Calculated properties

ZrNb2Ga4 in I4/mmm, No. 139 by DFT-r2SCAN -> product of resistivity and electron mean free path along the least favourable axis 39.1 ×10⁻¹⁶ Ω m²
Bi4V2O11 in Cm by DFT-HSE06 -> theoretical direct gap E_g^dir 3.77 eV, theoretical E_gap with SO coupling 3.41 eV, theoretical lowest direct bandgap including spin-orbit interaction 3.52 eV